First-principles data

DFT-r2SCAN run on NaSr2Zn2N3 in I4/mmm, No. 139 finished: volumetric mass density = 4.24 g cm⁻³, energy above the convex hull of competing phases = 40 meV/atom, crystal binding energy relative to isolated atoms = 3.20 eV atom⁻¹
DFT-r2SCAN run on La3CoSb4Te2 in P4/nmm, No. 129 finished: formation enthalpy = -1.18 eV atom⁻¹
DFT-r2SCAN run on U3Ir2Si4 in C2/m, No. 12 finished: volumetric mass density = 11.80 g cm⁻³, energy above the convex hull of competing phases = 35 meV/atom, crystal binding energy relative to isolated atoms = 6.18 eV atom⁻¹, density of states at the Fermi level = 0.55 per eV per atom
DFT-r2SCAN run on BaGaGe in P63/mmc, No. 194 finished: formation enthalpy = -0.65 eV atom⁻¹
r²SCAN+rVV10 run on Sr2OI3 in C2/m, No. 12 finished: formation enthalpy = -1.99 eV atom⁻¹
DD-r²SCANH with spin-orbit coupling run on SrBiO2Br in Cmcm, No. 63 finished: calculated energy gap = 5.03 eV
DFT-r2SCAN run on PtAuF6 in P-1, No. 2 finished: formation enthalpy = -1.31 eV atom⁻¹
DFT-r2SCAN run on LiHfSe2 in P3m1, No. 156 finished: volumetric mass density = 7.08 g cm⁻³, energy above the convex hull of competing phases = 23 meV/atom, crystal binding energy relative to isolated atoms = 4.70 eV atom⁻¹, density of states at the Fermi level = 0.36 per eV per atom